H2 adsorbed on amorphous Al₂O₃ with 7.2 OH per nm², carrying the product of O-H* + WF₆ → O-WF₅* + HF (1.11 nm² cell) was studied in r²SCAN+rVV10 (remark: one patch of a glass that a learned potential made; the precursor's own reaction is doubtful; the slab has a lower form), where its shortest distance from the molecule's H to the surface's Al equals 2.94 Å and its net Bader charge of the adsorbed molecule equals 0.00 e.